First-principles data

Task: estimate the dielectric-dependent r2SCAN hybrid on r2SCAN geometries result for Li interstitial at the interstitial-type Frank partial dislocation in Si [Fd-3m] (Burgers vector 1/3⟨111⟩, line along ⟨110⟩, fault plane (111), core structure: 5/7 ring, with every atom fourfold, one defect per 15.4 Å of line) (remark: the same calculation in r2SCAN missed its lab check).
Answer: binding energy to the dislocation (positive if they attract, charge +1) 0.30 eV

Task: estimate the r2SCAN meta-GGA result for Mg substituting for Si at the C-core basal-plane 90° Shockley partial in SiC [P6_3mc] (4H polytype, Burgers vector 1/3⟨1-100⟩, line along ⟨11-20⟩, glide plane (0001), core structure: glide set, with the double-period reconstruction, one defect per 12.3 Å of line) (remark: this method missed its lab check in Si).
Answer: binding energy to the dislocation (positive if they attract, Fermi level 0.48 eV above the valence band) 1.76 eV and binding energy to the dislocation (positive if they attract, Fermi level 2.4 eV above the valence band) 0.99 eV

Q: What does dielectric-dependent r2SCAN hybrid on r2SCAN geometries give for interstitial Li at the Ga core of the perfect 60° dislocation in GaAs [F-43m] (Burgers vector 1/2⟨110⟩, line along ⟨110⟩, glide plane (111), core structure: glide set, with a 5/7 ring and a single period, one defect per 16.0 Å of line) (remark: the same calculation in r2SCAN missed its lab check in Si; includes the potential of a charged line, which depends on the cell)?
A: The binding energy to the dislocation (positive if they attract, charge +1) is 0.05 eV.

Q: What does r2SCAN meta-GGA give for Au on Ge's site at the 30° Shockley partial in Ge [Fd-3m] (Burgers vector 1/6⟨112⟩, line along ⟨110⟩, glide plane (111), core structure: glide set, with its core atoms paired along the line, one defect per 16.1 Å of line) (remark: this method missed its lab check in Si)?
A: The binding energy to the dislocation (positive if they attract, charge -1) is 1.32 eV.

Task: estimate the RPBE on PBEsol geometries result for Ag solute substituting for Ta at the screw dislocation with Burgers vector 1/2⟨111⟩ in Ta [Im-3m] (Burgers vector 1/2⟨111⟩, line along ⟨111⟩, one defect per 8.5 Å of line) (remark: the same calculation in r2SCAN missed its lab check; only the best place tried, as it's hardly bound or is repelled).
Answer: binding energy to the dislocation (positive if they attract) 0.02 eV